r2SCAN+U gives Li₄Mn₃O₈ (#166) (remark: the magnetic order is undecided) a total magnetic moment per atom of 0.60 μB/atom. r2SCAN+rVV10 predicts that silicon monosulfide (#62) has a total magnetic moment per atom of 0.00 μB/atom. r2SCAN+U gives Ca2Ni(OH)6 (P21/c) a total magnetic moment per atom of 0.00 μB/atom. DFT-r2SCAN gives Mg₂Co₂In (#127) a total magnetic moment per atom of 0.00 μB/atom. r2SCAN+rVV10 predicts that zinc-blende InP (F-43m) has a total magnetic moment per atom of 0.00 μB/atom. DFT-r2SCAN gives Ag₃GeO₄ (#218) a total magnetic moment per atom of 0.12 μB/atom. vdW-DF-cx gives ordered MoTe₀.₅Se₁.₅ (#156) a total magnetic moment per atom of 0.00 μB/atom. DFT-r2SCAN gives Mn₆Ga₂C (#123) a total magnetic moment per atom of 0.55 μB/atom. DFT-r2SCAN predicts that ScCoRu (#74) (remark: the magnetic order is undecided) has a total magnetic moment per atom of 0.00 μB/atom. DFT-r2SCAN predicts that Sr₂RuNbO₆ (#14) has a total magnetic moment per atom of 0.10 μB/atom. DFT-r2SCAN predicts that Au₄Tl₂Si (#12) has a total magnetic moment per atom of 0.00 μB/atom. DFT-r2SCAN gives K₃AuTe (#63) a total magnetic moment per atom of 0.00 μB/atom.